First-principles data

Crystal	Symmetry	Case	Method	Remark	Result
C2H2* → 2 CH* on Ni(111)	-	-	RPBE//rev-vdW-DF2	not checked against measurements	reaction energy (each species adsorbed separately) 0.31 eV
cyclic CH2CH2CH2CH2CH2CH2CHCH adsorbed on the Ir(211) surface	-	-	rev-vdW-DF2	-	shortest bond from adsorbate C to surface Ir 2.14 Å; shortest bond from adsorbate H to surface Ir 1.90 Å; C-H bond length within the adsorbate 1.18 Å; longest C-C bond length within the adsorbate 1.54 Å
α-quartz silicon dioxide	No. 154	P_Si-Ge_Si pair, charge 0, spin 1/2, about C1 symmetry, nucleus: P with 4 O at 1.49 to 1.55 Å, part of the defect, 3.17 Å from the atom with the most spin	HSE06	this charge is never the stable one; the isotropic part lacks core polarization	principal ³¹P hyperfine value (smallest in size) 2.25 MHz; principal ³¹P hyperfine value (middle in size) 3.97 MHz; principal ³¹P hyperfine value (largest in size) 18.2 MHz
YPtSn	No. 62	structure optimized with r2SCAN, axes chosen so that c > a > b	r²SCAN	-	product ρλ of resistivity and mean free path (constant mean free path, along a) 25.7 ×10⁻¹⁶ Ω m²; product ρλ of resistivity and mean free path (constant mean free path, along b) 12.5 ×10⁻¹⁶ Ω m²; product ρλ of resistivity and mean free path (constant mean free path, along c) 25.0 ×10⁻¹⁶ Ω m²; product ρλ of resistivity and mean free path (constant mean free path, from the conductivity's mean over directions) 18.8 ×10⁻¹⁶ Ω m²
dissociative electron attachment to gas-phase In(OH)2 producing In(OH)⁻ and OH	-	-	CCSD(T)//ωB97X-D3(BJ)	not checked against measurements	thermochemical threshold energy at 0 K 1.63 eV
aqueous deprotonation reaction [NiCl(H2O)5]⁺ → [NiCl(OH)(H2O)4] + H⁺	-	-	ωB97M-V/SMD//B3LYP-D4 with no outer waters and a literature proton hydration energy	this method missed its lab check; the method's mean absolute error on like measurements is 4.1 log units	pKa at 25 °C 11.0; standard Gibbs energy of reaction at 25 °C 62.8 kJ/mol
Σ21 (111) twist grain boundary in rock-salt TiN	-	-	RPBE	not checked against measurements; the work of separation may be too high; may not be converged	work of separation 3.10 J/m²
low-density a-InGaZnO4 model with ρ = 5.24 g·cm⁻³	-	O vacancy holding one H (charge 0; as H on metal; the missing O was bonded to 2 In and 2 Zn; nearest metals In at 1.8 Å, In at 2.2 Å, Zn at 2.3 Å, Zn at 2.5 Å and Ga at 4.0 Å)	r²SCAN	not checked against measurements; a learned potential made the glass; this form is never the stable one in HSE06	standard deviation of the whole ESR pattern from In, Ga and H hyperfine splittings 432.7 mT; standard deviation of the whole ESR pattern from In, Ga and H hyperfine splittings (without the nucleus that adds most) 99.4 mT; participation ratio of the spin (as a share of a cell of about 170 atoms) 0.047